Computed values

| Crystal | System | Functional | Remark | Result |
|---|---|---|---|---|
| reaction Rh(MeCp)(chd)* → Rh(cyclo[C(CH2)CHCHCHCH])(chd)* + H* on Rh(100) | chd: 1,3-cyclohexadiene | harmonic transition-state theory on rev-vdW-DF2 | this method missed its lab check on barriers; an adsorbate's ring lies on the surface, and has nearly left its metal | log10 of the reverse reaction rate per site in s⁻¹ at unit coverages and 300 °C -16.8 |
| dissociation of adsorbed H2 into 2 adsorbed H atoms on Mo(321) at an I precoverage of 6.3 nm⁻² | slab cell with a surface area of 1.11 nm² | harmonic transition-state theory on r²SCAN+rVV10//rev-vdW-DF2 | the same calculation in rev-vdW-DF2 missed its lab check on clean surfaces' barriers; getting through the layer probably has a higher barrier; the saddle is mainly another motion than the bond's breaking | log10 of the reverse reaction rate per site in s⁻¹ at unit coverages and 300 °C 1.6; common logarithm of the reaction probability per surface collision from the gas phase at 300 °C, layer blocking not included -1.3 |